First-principles data

| formula | space group | functional | remark | result |
|---|---|---|---|---|
| Ag3AuIn2 | Cmmm | r²SCAN | - | free-carrier plasma frequency 8.21 eV; rms band velocity at the Fermi level 12.9 ×10⁵ m/s; ρ_0 × λ 9.73 ×10⁻¹⁶ Ω m²; minimum plasma energy ħω_p 7.85 eV; max. plasma freq. 8.60 eV; resistivity scaling figure of merit ρλ for the best axis 9.08 ×10⁻¹⁶ Ω m² |
| CaMnFeP2 | I-4m2 | r²SCAN | - | position of the reflectivity dip 720 nm; dip reflectivity R_dip 42 % |
| V5MoRh2 | Amm2, orthorhombic | r²SCAN | - | N_3d(E_F) of V in states/(eV·V atom) 1.08; N_4d(E_F) of Mo in states/(eV·Mo atom) 0.21; N_4d(E_F) of Rh in states/(eV·Rh atom) 0.62 |
| Ta2AgZn | Cmm2, orthorhombic | r²SCAN | metallic, and in good metals electrons carry most of the heat | bulk/shear modulus ratio 3.09; longitudinal wave speed c_L 4.02 km/s; shear sound velocity 1.91 km/s; v_m 2.15 km/s; Debye temperature 250 K; κ_L,min 0.67 W m⁻¹ K⁻¹ |